Computed values

r2SCAN + spin-orbit coupling gives the iron iridium silicide Fe6IrSi (P4/mmm) an orbital moment μL of Ir for spins parallel to the c axis of 0.091 Bohr magnetons, an orbital moment μL of Si for spins parallel to the c axis of -0.002 Bohr magnetons, an Ir orbital moment for magnetization along [110] of 0.098 Bohr magnetons and a Si orbital moment for magnetization along [110] of -0.004 Bohr magnetons.
r2SCAN + spin-orbit coupling gives intermetallic TiV6Cr2 (C2/m) an orbital moment per Ti atom for M ∥ [0.60 0 1] of -0.004 Bohr magnetons and an orbital moment per Cr atom for M ∥ [0.60 0 1] of -0.004 Bohr magnetons.
r2SCAN + spin-orbit coupling gives the iron tin germanide Fe3Sn2Ge (P6/mmm) an orbital moment μL of Fe for spins parallel to the c axis of 0.060 Bohr magnetons, an orbital moment μL of Sn for spins parallel to the c axis of 0.004 Bohr magnetons, an orbital moment μL of Ge for spins parallel to the c axis of -0.001 Bohr magnetons, a mL(Fe) with spins along the a direction of 0.065 Bohr magnetons, a mL(Sn) with spins along the a direction of 0.000 Bohr magnetons and a mL(Ge) with spins along the a direction of 0.004 Bohr magnetons.
r2SCAN + spin-orbit coupling predicts that Na2MnGeF6 (R3) has an orbital moment μL of Mn for spins parallel to the c axis of 0.002 Bohr magnetons and a mL(Mn) with spins along the a direction of 0.002 Bohr magnetons.